## amorphous HfAl2O5, Nb on Al's site
DFT-HSE06 results
remark: this method missed its lab check; a learned potential made the glass
standard deviation over sites of the vertical charge transition level above the VBM, charge +2 to +1: 0.13 eV
standard deviation over sites of the vertical charge transition level above the VBM, charge +1 to +2: 0.24 eV
standard deviation over sites of the vertical charge transition level above the VBM, charge +1 to 0: 0.15 eV
standard deviation over sites of the vertical charge transition level above the VBM, charge 0 to +1: 0.24 eV
standard deviation over sites of the vertical charge transition level above the VBM, charge -1 to 0: 0.29 eV

## amorphous InGaZnO4, Se on Ga's site
DFT-HSE06 results
remark: this method missed its lab check; a learned potential made the glass; often inside a band
standard deviation over sites of the vertical charge transition level above the VBM, charge +2 to +3: 0.29 eV
standard deviation over sites of the vertical charge transition level above the VBM, charge +1 to +2: 0.19 eV

## glassy O-Si (33.3 at.% Si, balance O), Al at the Si position
DFT-HSE06 results
remark: this method missed its lab check; a learned potential made the glass; HSE06 spreads holes too much in silica
standard deviation over sites of the vertical charge transition level above the VBM, charge 0 to -1: 0.40 eV
standard deviation over sites of the vertical charge transition level above the VBM, charge -1 to 0: 0.15 eV